DFT results

RPBE on r2SCAN geometries gives a vacancy of Zr in amorphous ZrB2 (mean over sites) (remark: not checked against measurements; a learned potential made the glass; sites were chosen for an easy hop of the host's atom) a vacancy migration energy by exchange with an adjacent Zr atom of 1.33 eV.
PBEsol on r2SCAN geometries gives Zr vacancy in amorphous Ni50Zr50 (mean over sites) (remark: not checked against measurements; a learned potential made the glass; only 2 sites gave a value; sites were chosen for an easy hop of the host's atom) a vacancy migration energy by exchange with an adjacent Zr atom of 0.17 eV.
PBEsol on r2SCAN geometries gives a vacancy of Zr in amorphous Cu50Zr50 (mean over sites) (remark: not checked against measurements; a learned potential made the glass; only 1 site gave a value; sites were chosen for an easy hop of the host's atom) a vacancy migration energy by exchange with an adjacent Zr atom of 0.25 eV.